Simulation summary

A (100)-oriented surface of epsilon-Ag3Sn (9.8 Å film) was studied in PBE, where its surface formation energy equals 0.56 J/m².
In2AlP2As [P3m1] was studied in PET-OMAD-S (machine-learned potential) (remark: without LO-TO splitting), where its highest Γ-point phonon frequency equals 414 cm-1.